Computed values

Task: estimate the DFT (r2SCAN) result for the (110) surface plane of chalcopyrite lithium selenoindate [I-42d].
Answer: ionization energy 6.22 eV

Q: What does r²SCAN+U, by a search for non-collinear orders give for Mn2FeNbO6 [R3]?
A: The net moment μ_net with unconstrained spin directions is 0.00 μB per formula unit.

Q: What does DFT (r2SCAN) give for Dy6InS4 [C2/m]?
A: The density ρ is 7.70 g cm⁻³, the formation energy with respect to competing phases is 102 meV/atom and the Fermi-level density of states is 0.35 per eV per atom.

Q: What does DFT (r2SCAN) give for the (100) surface plane of Gd2CdSe4 [Fd-3m]?
A: The γ_surf is 0.55 J/m2.

Task: estimate the DFT (r2SCAN) result for the (10-12) surface plane of GdZnGaGe2 [P3m1].
Answer: γ_surf 0.85 J/m2

Task: estimate the the RPA on the spins' coupling (on r²SCAN+U's orbitals) result for Li8Fe4O11 [P1].
Answer: FM stabilisation energy in the random-phase approximation (RPA) -36 meV per magnetic atom

Q: What does r²SCAN+rVV10 give for CuVP2S6 [P1]?
A: The formation energy is -0.53 eV per atom.

Task: estimate the DFT (r2SCAN) result for the (101) surface of Y2Si3O3N4 [P-421m].
Answer: ionization energy 4.74 eV

Q: What does r²SCAN+DMFT at 600 K with a fixed double counting, paramagnetic give for MnFeAl [P4/nmm]?
A: The charge gap of the paramagnetic DMFT solution is 0.0 eV, the largest unscreened (instantaneous) local moment along one axis within DMFT is 2.61 μ_B and the long-time local moment from DMFT is 1.64 μ_B.

Q: What does DFT (r2SCAN) give for FeCo8 [I4/mmm]?
A: The magnetic moment per atom is 2.03 Bohr magnetons per atom.

Task: estimate the DFT (r2SCAN) result for YPtCu [Cmcm].
Answer: density ρ 10.34 g cm⁻³, formation energy with respect to competing phases 41 meV/atom, cohesion energy 5.43 eV per atom and Fermi-level density of states 0.45 per eV per atom

Task: estimate the DFT (r2SCAN) result for the (014) surface plane of Pt11In5 [P2/m].
Answer: γ_surf 1.33 J/m2